Calculated properties

| compound | system | theory | remark | lowest removal energy found among the sites, with any ligands supplied by the surface [eV] |
|---|---|---|---|---|
| rearranged form of bare β-Ga2O3(010), after adsorbing 10.2 HF per nm² | removal of one surface atom as GaF3(g), 1.37 nm² cell | rev-vdW-DF2//r2SCAN+rVV10 | not checked against measurements; a rebuilt layer, which a real surface needn't reach; an upper bound | 4.26 |
| H-saturated Si(110) (one H bonded to each top Si atom) after 4.8 HCl per nm² have been adsorbed | removal of one surface atom as SiCl4(g), surface area of 1.25 nm² per cell | rev-vdW-DF2//r2SCAN+rVV10 | not checked against measurements; a rebuilt layer, which a real surface needn't reach; an upper bound | 2.12 |
| Ru(0001)-(2×2)-O (0.25 ML, hcp sites) after adsorption of 7.9 Cl/nm² | removal of one surface atom as RuCl(g), surface area of 1.01 nm² per cell | rev-vdW-DF2//r2SCAN+rVV10 | not checked against measurements; an upper bound | 6.86 |
| Cl-covered Cu(111) at a coverage of 13.7 Cl atoms/nm², starting from the clean surface | removal of one surface atom as CuCl(g), surface area of 0.66 nm² per cell | RPBE//r2SCAN+rVV10 | not checked against measurements; a rebuilt layer, which a real surface needn't reach; an upper bound | 2.12 |
| amorphous HfO2 with 6.7 OH per nm², after replacing 5.0 OH per nm² by Br | removal of one surface atom as HfBr4(g), 1.20 nm² cell | HSE06//r2SCAN+rVV10 | not checked against measurements; a rebuilt layer, which a real surface needn't reach; an upper bound; one patch of a glass that a learned potential made | 5.63 |
| AlN(10-10) + 19.4 H/nm² (adsorbed on the bare surface) | removal of one surface atom as NH3(g), surface area of 0.93 nm² per cell | r2SCAN+rVV10 | not checked against measurements; a rebuilt layer, which a real surface needn't reach; an upper bound | 1.01 |
| HBr/MgO(100) (11.4 molecules nm⁻² adsorbed on the clean surface) | removal of one surface atom as H2O(g), surface area of 1.41 nm² per cell | RPBE//r2SCAN+rVV10 | not checked against measurements; a rebuilt layer, which a real surface needn't reach; an upper bound | 0.55 |
| hydroxylated (001) surface of anatase TiO2, carrying 4.7 terminal OH per nm², with 0.8 HCl per nm² adsorbed | removal of one surface atom as H2O(g), surface area of 1.28 nm² per cell | RPBE//r2SCAN+rVV10 | not checked against measurements; a rebuilt layer, which a real surface needn't reach; an upper bound | 0.16 |
| restructured hydroxylated hexagonal La2O3(0001) carrying OH, following ligand exchange of 10.0 OH nm⁻² for Br | removal of one surface atom as LaBr3(g), surface area of 1.20 nm² per cell | rev-vdW-DF2//r2SCAN+rVV10 | not checked against measurements; a rebuilt layer, which a real surface needn't reach; an upper bound | 3.89 |
| initially bare monoclinic ZrO2(-111), after replacing 6.8 O per nm² by 2 Br each | removal of one surface atom as ZrBr4(g), 1.33 nm² cell | r2SCAN+rVV10 | not checked against measurements; a rebuilt layer, which a real surface needn't reach; an upper bound | 0.90 |
| initially bare Si0.5Ge0.5(100), with buckled dimers (p(2×2)), after adsorbing 3.3 HF per nm² | removal of one surface atom as SiF(g), surface area of 1.23 nm² per cell | HSE06//r2SCAN+rVV10 | not checked against measurements; an upper bound; one random arrangement of the alloy | 5.52 |
| hydroxylated wurtzite ZnO(0001) with 5.6 nm⁻² bridging OH, dosed to an adsorbed HCl coverage of 3.7 nm⁻² | removal of one surface atom as H2O(g), surface area of 1.08 nm² per cell | r2SCAN+rVV10 | not checked against measurements; a rebuilt layer, which a real surface needn't reach; an upper bound; the polar slab has an unscreened field | 1.32 |
| rearranged form of amorphous InGaZnO4 with OH, after adsorbing 5.2 HCl per nm² | removal of one surface atom as H2O(g), 1.16 nm² cell | RPBE//r2SCAN+rVV10 | not checked against measurements; a rebuilt layer, which a real surface needn't reach; an upper bound; one patch of a glass that a learned potential made | 0.35 |
| hydroxylated rutile SnO2(110), with 4.7 terminal OH and 4.7 bridging OH per nm², after adsorbing 6.2 HF per nm² | removal of one surface atom as SnF4(g), 1.29 nm² cell | rev-vdW-DF2//r2SCAN+rVV10 | not checked against measurements; an upper bound; sensitive to the slab's thickness | 5.05 |
| O-covered Pt(111) at a coverage of 3.7 O atoms/nm², starting from the clean surface | removal of one surface atom as Pt(g), surface area of 0.80 nm² per cell | rev-vdW-DF2//r2SCAN+rVV10 | not checked against measurements; an upper bound | 6.73 |
| hydroxylated bixbyite In2O3(111) (3.4 bridging OH/nm²) after adsorption of 2.3 HCl/nm² | removal of one surface atom as H2O(g), surface area of 1.78 nm² per cell | r2SCAN+rVV10 | not checked against measurements; a rebuilt layer, which a real surface needn't reach; an upper bound | 1.03 |
| TiN(100) + 11.2 Cl/nm² (adsorbed on the bare surface) | removal of one surface atom as TiCl(g), surface area of 0.71 nm² per cell | rev-vdW-DF2//r2SCAN+rVV10 | not checked against measurements; a rebuilt layer, which a real surface needn't reach; an upper bound | 7.03 |
| MoS2 (monolayer) after 1:2 replacement of sulfur by oxygen (8.6 S nm⁻² replaced) | removal of one surface atom as MoO3(g), surface area of 1.40 nm² per cell | rev-vdW-DF2//r2SCAN+rVV10 | not checked against measurements; a rebuilt layer, which a real surface needn't reach; an upper bound | 4.54 |
| O-adsorbed Ge(100) (θ = 0.8 O/nm², clean starting surface: p(2×2), buckled dimers) | removal of one surface atom as Ge(g), surface area of 1.28 nm² per cell | RPBE//r2SCAN+rVV10 | not checked against measurements; a rebuilt layer, which a real surface needn't reach; an upper bound | 3.38 |
| siloxane-bridged α-quartz SiO2(0001) with 7.0 HBr/nm² adsorbed on the bare surface | removal of one surface atom as SiBr4(g), surface area of 1.44 nm² per cell | HSE06//r2SCAN+rVV10 | not checked against measurements; a rebuilt layer, which a real surface needn't reach; an upper bound | 0.74 |
| initially bare Mo(110), after adsorbing 1.2 N per nm² | removal of one surface atom as Mo(g), 0.84 nm² cell | rev-vdW-DF2//r2SCAN+rVV10 | not checked against measurements; an upper bound | 7.98 |
| H-covered Al(110) at a coverage of 1.1 H atoms/nm², starting from the clean surface | removal of one surface atom as AlH(g), surface area of 0.90 nm² per cell | RPBE//r2SCAN+rVV10 | not checked against measurements; an upper bound | 2.46 |
| clean C(100)-(2×1) surface of diamond, with symmetric dimers, after uptake of 11.9 F atoms/nm² | removal of one surface atom as CF2(g), surface area of 1.01 nm² per cell | r2SCAN+rVV10 | not checked against measurements; an upper bound; r2SCAN+rVV10's magnetism here may be an artefact | 7.72 |
| rearranged OH-terminated amorphous Al2O3 after adsorption of 1.8 HF/nm² | removal of one surface atom as H2O(g), surface area of 1.11 nm² per cell | rev-vdW-DF2//r2SCAN+rVV10 | not checked against measurements; a rebuilt layer, which a real surface needn't reach; an upper bound; one patch of a glass that a learned potential made | 0.66 |